Simulation summary

Within HSE06 ΔSCF on r2SCAN geometries, a Ga atom (with a share of the trapped electrons; neighbours O at 1.86, 1.88 and 1.90 Å; nearest metal In at 2.50 Å; 2.56 Å from the defect) at interstitial H (charge -1; as a hydroxyl; nearest metals Ga at 2.3 Å, Ga at 2.4 Å, Ga at 2.6 Å, Ga at 3.0 Å and In at 3.3 Å) in a-In-Ga-O (cation ratio In:Ga = 1:2) (remark: not checked against measurements; a learned potential made the glass; metals trap two of the electrons, and in HSE06 such forms are almost never as stable as charge +1; without the cell's charged background, about 0.2 eV higher per unit of positive charge) is found to have a Ga 2p XPS binding energy shift vs. the mean over Ga atoms in the defect-free film of -0.20 eV.

Within r2SCAN ΔSCF, a Ga atom (neighbours O at 1.86, 1.86, 1.91 and 2.11 Å; H at 1.63 Å; nearest metal Zn at 2.97 Å; 1.63 Å from the defect) at an O vacancy holding one H (charge -1; as H on metal; the missing O was bonded to 1 In, 2 Ga and 1 Zn; nearest metals Ga at 1.6 Å, Ga at 1.8 Å, Zn at 2.5 Å, In at 2.8 Å and Ga at 3.3 Å) in amorphous In-Ga-Zn-O (In:Ga:Zn = 2:3:1) (remark: not checked against measurements; a learned potential made the glass; metals trap two of the electrons, and in HSE06 such forms are almost never as stable as charge +1; without the cell's charged background, about 0.2 eV higher per unit of positive charge) is found to have a Ga 2p XPS binding energy shift vs. the mean over Ga atoms in the defect-free film of -0.60 eV.

A Ga atom (with a share of the trapped electrons; neighbours O at 1.87, 1.88 and 1.92 Å; nearest metal Ga at 2.39 Å; 1.69 Å from the defect) at an O vacancy (charge 0; the missing O was bonded to 2 Ga and 1 Zn; nearest metals Ga at 1.7 Å, Ga at 1.7 Å, Zn at 2.8 Å, Ga at 3.2 Å and Ga at 3.3 Å) in amorphous In-Ga-Zn-O (In:Ga:Zn = 1:3:2) was studied in LAK ΔSCF on r2SCAN geometries (remark: not checked against measurements; a learned potential made the glass), where its Ga 2p XPS binding energy shift vs. the mean over Ga atoms in the defect-free film equals -0.18 eV.

Within HSE06 ΔSCF on r2SCAN geometries, a Ga atom (neighbours O at 1.80, 1.81, 1.84 and 1.89 Å; nearest metal Ga at 3.13 Å; 2.36 Å from the defect) at interstitial H (charge +1; as a hydroxyl; nearest metals Ga at 2.4 Å, Zn at 2.5 Å, Zn at 2.5 Å, Ga at 2.6 Å and Ga at 2.8 Å) in a-Ga-Zn-O (cation ratio Ga:Zn = 5:1) (remark: not checked against measurements; a learned potential made the glass; without the cell's charged background, about 0.2 eV higher per unit of positive charge) is found to have a Ga 2p XPS binding energy shift vs. the mean over Ga atoms in the defect-free film of -0.16 eV.

The nearest metal to an H on metal at interstitial H (charge -1) in a-Ga-Zn-O (cation ratio Ga:Zn = 1:1) was studied in LAK ΔSCF on r2SCAN geometries (remark: not checked against measurements; a learned potential made the glass; without the cell's charged background, about 0.2 eV higher per unit of positive charge; some sites include a lasting rearrangement of the glass; most sites probably have a lower form), where its Ga 2p BE shift vs. the defect-free film's Ga mean (average of 9 Ga sites) equals -0.25 eV, its ΔEB(Ga 2p) relative to the Ga average in the defect-free film (minimum of 9 Ga sites) equals -0.45 eV and its Ga 2p core-level shift (CLS) from the mean Ga 2p BE of the defect-free film, maximum across the 9 sites that are Ga equals 0.17 eV.

A Ga atom (with a share of the trapped electrons; neighbours O at 1.82, 1.88 and 1.94 Å; nearest metal Ga at 2.48 Å; 1.45 Å from the defect) at an O vacancy (charge 0; the missing O was bonded to 3 Ga; nearest metals Ga at 1.5 Å, Ga at 1.5 Å, Ga at 3.4 Å, Ga at 3.7 Å and Ga at 3.7 Å) in a-In-Ga-O (cation ratio In:Ga = 1:5) was studied in r2SCAN ΔSCF (remark: not checked against measurements; a learned potential made the glass; includes a lasting rearrangement of the glass), where its Ga 2p XPS binding energy shift vs. the mean over Ga atoms in the defect-free film equals -0.90 eV.

Within LAK ΔSCF on r2SCAN geometries, a Ga atom (with a share of the trapped electrons; neighbours O at 1.82, 1.87 and 1.91 Å; nearest metal Ga at 2.54 Å; 1.75 Å from the defect) at an O vacancy (charge 0; the missing O was bonded to 2 Ga and 1 Zn; nearest metals Ga at 1.5 Å, Ga at 1.7 Å, Zn at 2.0 Å, Zn at 3.5 Å and Ga at 3.6 Å) in amorphous In-Ga-Zn oxide (In:Ga:Zn = 1:1:2) (remark: not checked against measurements; a learned potential made the glass) is found to have a Ga 2p XPS binding energy shift vs. the mean over Ga atoms in the defect-free film of -0.44 eV.

A Ga atom (bonded to 4 N at 1.85 to 1.99 Å; 2.5 Å from the defect's centre; 1.6 Å into the GaN from the interface at the N face (000-1) of GaN) at a Si dangling bond (backed by three N) (charge +1; 0.6 Å into the amorphous Si3N4 from the interface at the N face (000-1) of GaN) in a stack of Si₃N₄ on the polar planes of GaN was studied in HSE06 ΔSCF (remark: atoms' shifts narrowly missed their lab check; one small model of the interface), where its Ga 2p core-level shift relative to the same atom in the defect-free structure equals 0.92 eV.